When W replacing Sc at the coincidence interface of Al3Sc(111) with O-terminated α-quartz SiO2(0001) (preferred site, area per solute 0.87 nm², surface cell ratio 3:4, relative rotation 30°, residual SiO2 strain 1.7% / 1.7%) is calculated with r²SCAN (remark: an idealized interface, with no sites tried inside the SiO2; the partner has distorted; a lower structure may exist), the d_min(W-Al) at the W solute is 2.70 Å and the V_Vor(W solute) is 15.9 Å³.